formula  symmetry  system  method  remark  result  observed
Co-Al compound Co2Al3  I4/mmm  Zn_{Co}, on 1 of 10 sublattice sites  LDA  doubtful: it includes the strain energy of another functional's geometry  substitutional energy 1.59 eV  -
wolframite-type nickel(II) tungstate  -  Sb_{Ni}, on 1 of 4 sublattice sites  AK13  not the ground state  total magnetic moment per cell 5 Bohr magnetons; maximum atom-resolved spin moment 1.589 Bohr magnetons  -
Y-Pd-Cd compound Y3Pd2Cd4  C2/m  -  r²SCAN  -  unit cell dimension a 13.64 Å; unit cell dimension b 3.994 Å; lattice constant c 9.257 Å; D_calc 7.493 g/cm³; nearest-neighbor distance averaged over all atoms 2.851 Å; angle between the a and c axes of the conventional cell 125.3 deg  -
V-Mo-Au compound V2MoAu  P4/mmm  -  PBEsol  -  Debye temperature (elastic) 345.6 K  -
niobium sulfide (Nb3S4)  P-3m1  -  rVV10  -  formation energy -1.15 eV atom⁻¹  -
TiPt5  Cmmm  -  PET-MAD-S 1.6 (machine-learned potential)  -  softest optical mode frequency at q = 0 (negative if unstable) 84.78 cm^-1  -
gamma′-TiCo3  -  -  r²SCAN  doubtful  density of states within about 0.4 eV of the Fermi energy 0.754 states/eV per atom; spin polarization near the Fermi level -87.87 %; maximum atom-resolved spin moment 1.310 Bohr magnetons  -
In5P3S3  Pmm2  -  HSE06  -  calculated VBM–CBM gap 1.80 eV  -
Mn-Fe-Pt-Ni compound MnFe4PtNi4  P4mm  (110)-oriented surface, d_slab = 7.2 Å  HSE06  -  density of states within about 0.2 eV of the Fermi energy 0.287 states/eV per atom; spin polarization near the Fermi level -21.18 %; maximum atom-resolved spin moment 4.386 Bohr magnetons  -
Na3LiH4Se4  P2  -  r²SCAN  -  cell volume per atom 23.2 Å3/atom  -
Nb-Al compound Nb8Al  Fmmm  -  rev-vdW-DF2  -  density of states within about 0.4 eV of the Fermi energy 1.071 states/eV per atom  -
DyPtGa  Pnma  (001) surface, 3.8 Å film  PET-OMat-S (machine-learned potential)  -  surface energy per unit area 1.11 J/m^2  -
Sb3AsTe3  C2/m  neutral V_{Te} (site 2 of 3), 42-atom supercell  HSE12s  -  density of states within about 0.4 eV of the Fermi energy 0.195 states/eV per atom  -
TaPd  P4/nmm  -  PBEsol  -  cell volume per atom 16.1 Å3/atom  -
monoclinic yttrium(III) oxide  C2/m  -  PBEsol  -  formation energy -3.67 eV atom⁻¹  Y2O3 (C): formation enthalpy -1905.3 kJ/mol (298 K)
NiFe2Se4  C2/m  -  r²SCAN  doubtful  cell volume per atom 17.8 Å3/atom  -
CaMg2PAs  P3m1  neutral As_{i}, 30-atom supercell  r²SCAN  -  maximum host-atom displacement 0.679 Å  -
ordered PtIn1.5Ga0.5  Pn-3m  -  N12  -  enthalpy of mixing ΔH_mix from the Fm-3m end members PtIn2 and PtGa2 42.07 meV/atom  -
bcc gold  -  (311)-oriented surface, d_slab = 12.2 Å  LDA  -  density of states within about 0.2 eV of the Fermi energy 0.285 states/eV per atom  -
karrooite (magnesium dititanate)  -  Se_{O} (next to 1 Mg and 3 Ti), on 1 of 30 sublattice sites  HSE06  -  substitutional energy 6.11 eV  -
Ag2GeSTe2  Cmc2_1  -  r²SCAN  doubtful: the gap is so narrow that the bands may be inverted  effective mass of electrons 0.09 m_0  -
Ti-Mn-Rh compound Ti5MnRh4  P4/mmm  -  PBEsol  -  cell volume per atom 14.1 Å3/atom  -
cobalt silicide (Co3Si)  I4/mcm  Ge_{Si}, on 1 of 8 sublattice sites  HSE06  -  density of states within about 0.4 eV of the Fermi energy 0.258 states/eV per atom; spin polarization near the Fermi level -11.87 %; total magnetic moment per cell 38.37 Bohr magnetons; maximum atom-resolved spin moment 1.783 Bohr magnetons  -
Fe-Pt-Ni compound Fe2PtNi  R-3m  (10-10)-oriented surface, d_slab = 5.3 Å  r²SCAN  -  density of states within about 0.2 eV of the Fermi energy 0.846 states/eV per atom; spin polarization near the Fermi level -61.21 %; maximum atom-resolved spin moment 3.214 Bohr magnetons  -